crystal & space group & system & functional & result \\
\hline
monoclinic Sn$_3$MnCd$_4$Ag$_8$Se$_{12}$S$_4$ & Cm & - & r²SCAN+rVV10 & shear modulus 11 GPa; Young's modulus 30 GPa \\
monoclinic potassium titanium oxide K$_2$Ti$_4$O$_9$ & C2/m & (001) face & the study of adsorption in HSE06+D4 (starting from r²SCAN's structures) & adsorption energy of OH by HSE06+D4 1.91 eV \\